First-principles data

Q: What does DFT-HSE06 give for Sr2CaMgSn2 intermetallic (space group Pmc21, no. 26)?
A: The E_f is -0.7 eV per atom.

Q: What does DFT-r2SCAN give for Li3Zn2ScS5 (space group P3m1)?
A: The E_f is -1.4 eV per atom.

Q: What does DFT-r2SCAN give for ZnGa2S4 (zinc thiogallate) (space group P-42m, no. 111)?
A: The E_f is -0.9 eV per atom.

Q: What does r2SCAN+rVV10 give for lead lutetium copper sulfide (PbLuCuS3) (space group P21/m, no. 11)?
A: The E_f is -1.3 eV per atom.

Task: estimate the r2SCAN+rVV10 result for K2PoTe2 (space group Cmce, no. 64).
Answer: E_f -0.9 eV per atom

Q: What does DFT-r2SCAN give for SrUON2 (space group Pnma, no. 62)?
A: The E_f is -2.1 eV per atom.

Task: estimate the r2SCAN+rVV10 result for Fe5Cl14 (space group P-1).
Answer: E_f -1.1 eV per atom

Task: estimate the DFT-r2SCAN result for ThMn2 (space group Fd-3m).
Answer: E_f 0.0 eV per atom

Task: estimate the r2SCAN+rVV10 result for Pt3BrCl5 (space group Cm, no. 8).
Answer: E_f -0.5 eV per atom

In experiments on CdSe (P63mc), the formation enthalpy is -136 kJ/mol.
Q: What does HSEsol give for CdSe (space group Fm-3m)?
A: The E_f is -0.6 eV per atom.

Q: What does r2SCAN+rVV10 give for K2NaScBi2 intermetallic (space group Ibam, no. 72)?
A: The E_f is -0.7 eV per atom.

Task: estimate the r2SCAN+rVV10 result for K2SiSe4 (space group C2/m).
Answer: E_f -1.0 eV per atom

Q: What does DFT-r2SCAN give for lanthanum carbide (La4C3) (space group I-43d, no. 220)?
A: The E_f is -0.1 eV per atom.

Task: estimate the DFT-r2SCAN result for vanadium manganese cobalt boride (V2MnCoB4) (space group Pmm2, no. 25).
Answer: E_f -0.6 eV per atom

Task: estimate the DFT-r2SCAN result for nickel zirconium telluride (NiZr3Te6) (space group P-1, no. 2).
Answer: E_f -1.0 eV per atom

Task: estimate the r2SCAN+rVV10 result for K3Pt3Sb2 (space group R-3m).
Answer: E_f -0.4 eV per atom